DFT results

In3Ga3S2Se4 in Cm, two-dimensional (2D) nanosheet, number of layers: 2 by PBE+D3(BJ) (remark: doubtful) => electron affinity χ 4.30 eV
NaSb in P21/c, (001) facet, 11.2 Å thick film by PBEsol => electron affinity χ 2.46 eV
akimotoite (magnesium metasilicate) in R-3, (11-20) facet, 4.7 Å thick film by PBEsol => electron affinity χ 2.75 eV
chalcopyrite magnesium silicon nitride, (110) facet, 14.7 Å thick film by PBE => electron affinity χ 2.55 eV
ordered Al0.25Ga0.75Te0.25Se0.25S0.5, two-dimensional (2D) nanosheet by PBEsol (remark: doubtful) => electron affinity χ 4.11 eV
InGaMgO4 in R3m, (11-20) facet, 8.3 Å thick film by LDA => electron affinity χ 4.38 eV
Ga2AlAs3 in Cm, (010) facet, 12.1 Å thick film by PBEsol => electron affinity χ 4.19 eV
2H-silicon carbide, (11-20) facet, H-passivated thin film, t = 7.7 Å by PBE => electron affinity χ 2.07 eV
YScAlN3 in P3m1, (11-20) facet, 8.0 Å thick film by LDA => electron affinity χ 2.84 eV
GaSe, sheet, under -0.8% of biaxial strain in its plane by LDA => electron affinity χ 3.79 eV
HfSn2S3Se3, sheet by PBEsol (remark: doubtful) => electron affinity χ 5.53 eV
Ga2Al2P3As in Cm, (010) surface, 5.9 Å film by HSE06@PBE => electron affinity χ 4.76 eV
ordered PbS0.5Te0.5 in C2/m, (010) facet, 17.6 Å thick film by HSE06@PBE => electron affinity χ 3.68 eV
TaNbAsP in Imm2, (010) surface, 3.4 Å film by PBEsol => electron affinity χ 4.82 eV
In3As2Sb in P3m1, (11-20) facet, 4.4 Å thick film by HSE03 => electron affinity χ 3.48 eV
HfS2 (hafnium disulfide) in P63/mmc, two-dimensional (2D) nanosheet, number of layers: 2 by HSE06 => electron affinity χ 5.86 eV